First-principles data

[r2SCAN with HSE06 band edges] monoclinic V2SrO6 (C2/m), O vacancy, on the 4i (0.02, 0, 0.68) site (remark: further charges may be stable; The perfect crystal gains by a distortion that a defect or a carrier set off in another calculation, so it is probably unstable at 0 K, and these numbers are for the undistorted form): (+/0) CTL above the VBM = 2.85 eV, (+/0) CTL below the CBM = 1.15 eV
[DD-RSH-CAM] anatase TiO2 (I41/amd), Al at an interstitial site: lower bound on the HR factor for hole capture at charge +2 = 12.2, classical hole capture barrier (q = +2) = 2.39 eV, emission peak energy for radiative hole capture in charge state +2 = 3.27 eV
[r2SCAN with spin–orbit coupling] orthorhombic MoGa2MnO8 (Cmmm): manganese orbital moment m_orb for the [0.28 1 0] spin direction = -0.016 μ_B, Mn orbital moment for magnetization along [4 −1 0] = -0.018 μ_B
[r2SCAN with spin–orbit coupling] tetragonal TiCrN (P4/nmm): orbital moment per Cr atom (M ∥ c) = -0.010 μ_B, μ_orb of Cr (spins ∥ a) = -0.007 μ_B
[r2SCAN+rVV10] MnZr6Br12 (R-3): energy above hull (E_hull) = 7 meV per atom, atomisation energy per atom = 4.44 eV/atom, ρ = 4.93 g/cc
[DFT-r2SCAN] tetragonal IrNi2Zr (P4/mmm): principal component of the electric field gradient at the iridium site = -13.7 ×10²¹ V/m², asymmetry parameter η of the Ir EFG tensor = 0.00, Ir quadrupolar coupling magnitude = 271 MHz, highest pure quadrupole resonance frequency of iridium = 135 MHz
[DFT-r2SCAN] tetragonal InAu2Mg3 (P4/mmm), recoil-free γ-ray resonance absorption by gold-197: nuclear quadrupole splitting of Au = 0.27 mm/s, principal component of the electric field gradient at the gold site = 2.53 ×10²¹ V/m², asymmetry parameter η of the Au EFG tensor = 0.00
[DFT-r2SCAN] Rh2Ge (Pnma): lowest of the three principal unscreened plasma energies = 2.78 eV, lowest bulk plasmon energy = 22.49 eV, width of the hyperbolic region = 0.00 eV
[DFT-r2SCAN] brannerite-type ZnV2O6 (C2/m): m*_pol (electron) = 8.9 m_0
[DFT-r2SCAN] chalcopyrite GaAgSe2: polaron-renormalised hole mass = 0.42 m_0
[HSE06 with spin–orbit coupling] trigonal NiNaIO6 (P312), hole carriers (remark: The holes are so heavy that they may hop rather than move in bands, which the calculation assumes): S (300 K, doping 1e+18 cm⁻³) = 795 μV/K, S (300 K, doping 1e+19 cm⁻³) = 596 μV/K, S (300 K, doping 1e+20 cm⁻³) = 400 μV/K, S (300 K, doping 1e+21 cm⁻³) = 213 μV/K
[DFT-r2SCAN] monoclinic Pt8MoV2 (C2/m): asymmetry parameter η of the Mo EFG tensor = 0.08
[DFT-r2SCAN] Rb6RhF12 (P-1): electron density-of-states effective mass = 18 m_0, conduction band effective density of states Nc at 300 K = 2e+21 per cm³, CB1–CB2 separation within the CBM spin channel = 0.00 eV, energy separation to the opposite-spin conduction band minimum = 0.04 eV, hole density-of-states effective mass = 22 m_0, VB effective density of states at 300 K = 2.6e+21 per cm³
[r2SCAN+U] Zn2V3O8 (P1): formation energy from the elements = -2.21 eV/atom
[DFT-r2SCAN] Ba6AgN (R-3): principal component of the electric field gradient at the barium site = -16.6 ×10²¹ V/m², asymmetry parameter η of the Ba EFG tensor = 0.17, Ba quadrupolar coupling magnitude = 94.9 MHz, highest pure quadrupole resonance frequency of barium = 47.7 MHz, principal component of the electric field gradient at the silver site = 0.61 ×10²¹ V/m², asymmetry parameter η of the Ag EFG tensor = 0.00
[HSE06 with spin–orbit coupling] 6H-CdI2 (P3m1), hole carriers: S (600 K, doping 1e+18 cm⁻³) = 688 μV/K, S (600 K, doping 1e+19 cm⁻³) = 490 μV/K, S (600 K, doping 1e+20 cm⁻³) = 302 μV/K, S (600 K, doping 1e+21 cm⁻³) = 141 μV/K